Calculated properties

According to PET-MAD-S 1.6 (machine-learned potential), the (10-10) face of Ga2InN3 (space group P-3m1) (5.3 Å film) has a γ_surf of 2.1 J/m².

According to DFT-PBEsol, a neutral Zr_Hf center (4-fold site) in Hf2ZrTiO8 (space group I-4) (24-atom cell, from the pure elements) (remark: doubtful) has a formation energy E_f of 0.3 eV.